Computed values

1. magnesium fluosilicate (MgSiF₆) [P3̄1c]: DFT-r2SCAN effective mass of conduction electrons within the a–b plane 0.57 mₑ, electron m* (∥ c) 0.54 mₑ